DFT results

crystal	system	method	remark	result
Si replacing Ni at the Σ9 (221) symmetric tilt boundary about [1-10] in CsCl-type NiAl	areal solute density 1/0.74 nm⁻²	RPBE	not checked against measurements	energy of the solute at its most stable segregation site minus that on a substitutional site in bulk NiAl -1.54 eV
Al on the Ni site at the coincidence interface between NiAl(110) and O-terminated α-quartz SiO2(0001)	substituting on the most compressed Ni site, one antisite atom per 1.74 nm², matched at 15:8 surface cells, rotated by 30°, SiO2 strained by 2.9% and 0.8%	r2SCAN	not checked against measurements; an idealized interface, with no sites tried inside the SiO2; the partner has distorted	energy of the segregated solute minus that of the solute on a substitutional site in bulk NiAl -0.80 eV
substitutional P on Ni sites at the NiAl(110)/TaN(0001) interface (WC-type TaN, Ta-terminated)	one solute per 1.51 nm² of interface, lattice-matched at 13:20 surface cells with a 16.1° twist, mismatch strain of 1.5% and -0.6% taken up by TaN	RPBE	not checked against measurements; an idealized interface, with no sites tried inside the TaN	energy of the solute at its most stable segregation site minus that on a substitutional site in bulk NiAl -1.87 eV
Si substituting for Al at the coincidence interface of NiAl(110) with Si-terminated 3C-SiC(111)	one solute per 1.16 nm² of interface, lattice-matched at 10:14 surface cells with a 10.9° twist, mismatch strain of 1.4% and -0.6% taken up by SiC	PBEsol	not checked against measurements; an idealized interface, with no sites tried inside the SiC	energy of the solute at its most stable segregation site minus that on a substitutional site in bulk NiAl -0.46 eV